DFT results

Formula & Symmetry & Method & Stiffness coefficient c11 [GPa] & Stiffness coefficient c12 [GPa] & Stiffness coefficient c13 [GPa] & Stiffness coefficient c33 [GPa] & Stiffness coefficient c44 [GPa] & Stiffness coefficient c66 [GPa] \\
\hline
barium tetrafluoridobromate(III) & I-4 & r²SCAN & 33.4 & 15.3 & 17.0 & 22.4 & 8.0 & 8.0 \\